DFT results

r2SCAN+rVV10 gives rutile TiO2 with 1 Ti replaced by Al and 1 interstitial hydrogen in a supercell of 8 formula units (coherent epitaxial (101) film on MoO2, most stable of the arrangements tested, P1 structure) (remark: not checked against measurements; for one orientation of the dopants) a relative contribution of O orbitals to the VB edge of 0.95, a fractional contribution of titanium to the conduction band edge of 0.92 and a fractional contribution of oxygen to the conduction band edge of 0.08.
r2SCAN ΔSCF on HSE06 geometries predicts that an O atom (bonded to 2 Si at 1.64 Å with an angle of 142°; 4.1 Å from the defect's centre; 0.1 Å into the Si from the interface) at a Si dangling bond (backed by three Si) (charge +1; 1.0 Å into the Si from the interface) in a stack of HfSiO4/Si(001) stack (remark: atoms' shifts narrowly missed their lab check; one small model of the interface) has an O 1s CLS vs. the same atom with the defect absent of 0.25 eV.
PBEsol on HSE06 geometries gives an interstitial calcium atom in Si (spin-1/2 defect with charge +1 in a roughly C_3v configuration) (remark: probably depends on the cell's size) a total spin population on the Ca atoms of 0.06 electrons and a total spin population on the Si atoms of 0.94 electrons.
rev-vdW-DF2//r2SCAN+rVV10 predicts that N2O on the clean, siloxane-closed (0001) surface of α-quartz SiO2 (not dissociated, surface concentration 0.70E14 cm-2) (remark: not checked against measurements) has an electronic adsorption energy ΔE_ads, exothermic negative of -0.18 eV.
DD-RSH-CAM predicts that arsenic incorporated on the sulfur sublattice in tungstenite (WS2) (P6_3/mmc, #194) has a nearest-neighbor As-W distance (charge state 0) of 2.52 Å, a distance of the As atom from the lattice site, charge 0 of 0.20 Å, a nearest-neighbor As-W distance (charge state -1) of 2.54 Å and a distance of the As atom from the lattice site, charge -1 of 0.21 Å.
ωB97M-V with measured sublimation enthalpies and rev-vdW-DF2's formation energy of the solid gives the reaction Co(CH2CHCH2)(CO)3(g) + 2 SiH4(g) → CoSi2(s) + 3/4 CH3CHCH2(g) + 3/8 C2H4(g) + 3 CO(g) + 7/2 H2(g) (remark: this method missed its lab check) a change in enthalpy on reaction, ΔH, at 298 K of -1.99 eV.
transition-state theory on rev-vdW-DF2//r2SCAN+rVV10 predicts that the reaction MoOCl4 → MoCl4* + O* at a full inhibitor layer of 3-hexyne (bound by hexyne → C6H9* + ½ H2; 3.3 per nm²) on clean (110) facet of Mo (1.54 nm² periodic slab, gas held at 10 Pa) (remark: not checked against measurements; from a constrained structure, not a true saddle; the adsorbed precursor is ionized, so this holds only at about one per cell; the product can fall back, so it assumes a further step that takes 1 s; with estimated vibrations) has a log₁₀ of the net reaction rate per surface site (s⁻¹) at 250 °C, side reactions ignored of -0.6, a log₁₀ of the net reaction rate per surface site (s⁻¹) at 400 °C, side reactions ignored of -2.5 and a log₁₀ of the net reaction rate per surface site (s⁻¹) at 550 °C, side reactions ignored of -4.5.
DFT-PBEsol predicts that lanthanum-doped HfO2 in the polar Pca2_1 phase, La on 6.25% of cation sites with compensating V_O on 1.56% of O sites (single-domain (111) epitaxial film at +1% in-plane biaxial strain, single Hf30La2O63 SQS, 1 ∥ long axis, 3 ∥ polarization defined relative to the fluorite phase) (remark: not checked against measurements) has a C11 of 319 GPa, a C22 of 355 GPa, a C33 of 356 GPa, a C23 of 117 GPa, a C13 of 96 GPa and a C12 of 121 GPa.
rev-vdW-DF2 gives cyclo-C(CH3)(O)CHCHCHCH adsorbed on Pt(111) a minimum adsorbate–surface O–Pt distance of 2.01 Å, a minimum adsorbate–surface C–Pt distance of 2.08 Å, a longest C-C bond length in the adsorbate of 1.57 Å and an intra-adsorbate C–O bond length of 1.40 Å.
r2SCAN-D4//ωB97X-D3(BJ) gives the gas-phase reaction SiH3N(CH3)2 + HI → SiH2IN(CH3)2 + H2 (remark: the same calculation in ωB97M-V missed its lab check on activation energies) an activation enthalpy at 298 K relative to the separated reactants on the singlet surface of 85.0 kJ/mol.
PBE0-D3(BJ)/SMD//B3LYP-D4 with 12 explicit outer waters predicts that the formation of the neutral aqueous complex [TiF4(H2O)2] from [TiF3(H2O)3]⁺ and F⁻ with release of H2O (remark: the same calculation in ωB97M-V/SMD missed its lab check; the method's mean absolute error on like measurements is 2.2 log units) has a log K for binding at 25 °C of 6.4.
RPBE//rev-vdW-DF2 gives the reaction Cu(acac)2* → Cu(acac)* + acac* on Al-terminated θ-CuAl2(001) precovered with 10.9 O per nm² (1.83 nm² cell, acac: acetylacetonate) (remark: the layer has a lower arrangement that the search missed; the surface itself rearranges; counts from the reactant's rearranged layer; the top may be too high, as its layer is in a higher form than the reactant's; only an estimate, as no saddle converged; further bonds break past the saddle) a transition-state energy relative to the gas-phase reactant of -0.69 eV.
r2SCAN-D4//ωB97X-D3(BJ) predicts that the electron-impact fragmentation of SiHClBr gas into the cation SiClBr⁺ and the atomic anion H⁻ (remark: not checked against measurements) has a thermodynamic threshold (T = 0 K) of 10.69 eV.
ωB97X-D3(BJ) gives gaseous BaBr⁺ (singlet, cation of: barium monobromide) a zero-point vibrational energy of 0.016 eV and a harmonic vibrational wavenumber of 264 cm-1.
DFT-r2SCAN predicts that P21/c ZrO2 with 6.25% of the cations replaced by Y and 6.25% by Nb (on a (001) polar-phase template at -2% epitaxial strain, in its own energetically favored orientation, one Zr28Y2Nb2O64 quasirandom configuration) (remark: not checked against measurements) has a min(apc, bpc, cpc) of 4.979 Å, a median of the three pseudocubic lattice parameters of 5.187 Å and a length of the longest pseudocubic cell edge of 5.406 Å.
LC-ωPBE-D3(BJ)/SMD//B3LYP-D4 with no outer waters and a literature proton hydration energy gives the aqueous equilibrium [WOCl(OH)2(H2O)2] + Cl⁻ + H⁺ ⇌ [WOCl2(OH)(H2O)2] + H2O (remark: not checked against measurements, and ωB97M-V/SMD's mean absolute error on binding constants is 8.1 log units) a log10(Keq) at T = 25 °C of 8.1.
r2SCAN on r2SCAN+rVV10 geometries gives a surface O atom (bonded to Ga, Zn and In, and to Si of the adsorbate; 1.8 Å below the adsorbate-free surface's top heavy atom) beside intact adsorbed SiF4 on clean amorphous InGaZnO4 (surface concentration Γ = 0.86 nm⁻²) (remark: one small patch, and a learned potential made the glass) a Bader charge on O in the ground state of -1.39 e and a Bader atomic charge q(O) in the core-hole final state, hole charge counted of -0.86 e.
r2SCAN+rVV10 gives the reaction MoCl3* → MoCl2* + Cl* (further dissociation; following MoCl5 → MoCl4* + Cl* and then MoCl4* → MoCl3* + Cl*; the grafted Mo is bonded to four Cu of the surface) on unpassivated Cu(111) surface (surface cell area 0.88 nm²) (remark: not checked against measurements) an Ea of 0.14 eV.
rev-vdW-DF2//r2SCAN+rVV10 gives tetrakis(dimethylamido)zirconium adsorbed on amorphous Si3N4 surface with 4.3 NH2 nm⁻² and 4.3 NH nm⁻² (1.16 nm² surface unit cell) (remark: not checked against measurements; one patch of a glass that a learned potential made; the slab has a lower form) an adsorption energy for molecular (undissociated) adsorption, negative if favorable of -0.99 eV.
ωB97M-V//r2SCAN+rVV10 predicts that the reaction Si-H* + MoO2Cl2 → Si-MoO2Cl* + HCl (ligand exchange on a hydrogen-ended surface) on 4H-SiC(0001), with one H on each top Si atom (surface cell area 0.98 nm²) (remark: not checked against measurements; a spin crossing wasn't calculated; on the hexagonally stacked one of this polytype's two terraces; the saddle covers only part of the step) has a ΔE‡ (from the adsorbed state) of 1.16 eV and a ΔE‡ measured from the infinitely separated reactants of 0.85 eV.
DFT-r2SCAN predicts that nickel incorporated on the gallium sublattice in monoclinic Ga2O3 (most stable geometry for each charge state) (remark: the supercell may bias an open shell's anisotropy; not checked against measurements) has a lowest principal elastic dipole moment at charge -1 and EF = Ev (positive sign: defect expands the lattice) of 2.3 eV, a median eigenvalue of Pij for q = -1 and EF = Ev (positive = lattice expansion) of 2.8 eV and a largest principal value of the elastic dipole tensor in charge state -1 with the Fermi level at the VBM (positive for lattice expansion) of 2.9 eV.
HSE06//r2SCAN+rVV10 predicts that the removal of one surface atom as GeI(g) on H-terminated Ge(111) surface, one H atop each top Ge atom, after I substitution of 4.8 H nm⁻² (surface unit cell of 1.25 nm²) (remark: not checked against measurements; an upper bound) has an energy of removal at the most favourable site found, using surface ligands where any are needed of 4.50 eV.
r2SCAN-D4//ωB97X-D3(BJ) gives the gas-phase reaction Ga(C2H5)3 + N2H4 → Ga(NH2NH)(C2H5)2 + C2H6 (remark: the same calculation in ωB97M-V missed its lab check on activation energies) an activation enthalpy at 298 K relative to the separated reactants on the singlet surface of 39.3 kJ/mol.
HSE06 + transition-state theory with a kT/h prefactor gives regular In-O bonding site near the all-amorphous interface of Al2O3 on InGaZnO4 (2.0 Å into the amorphous InGaZnO4 from interface 1, total charge 0, reaction: In-O + H2O → In-OH + H-O) (remark: one path at one site in one model; the bonds that change differ from those named; not checked against measurements) a log10(k_forward [s⁻¹]), ZPE included, at 125 °C of 9.3, a log10(k_forward [s⁻¹]), ZPE included, at 400 °C of 11.0, a log10 kr (s⁻¹, ZPE-corrected, T = 125 °C) of 7.1 and a log10 kr (s⁻¹, ZPE-corrected, T = 400 °C) of 9.7.